First-principles data

We ran DD-PBE0 on HSE06 geometries on Sn on Si's site next to interstitial Na in alpha-quartz SiO2 (space group P3221) (charge 0, spin 1/2, about C1 symmetry) and found that its total sodium spin population is 0.00 electrons, its total oxygen spin population is 0.48 electrons, its total silicon spin population is 0.00 electrons and its total tin spin population is 0.52 electrons.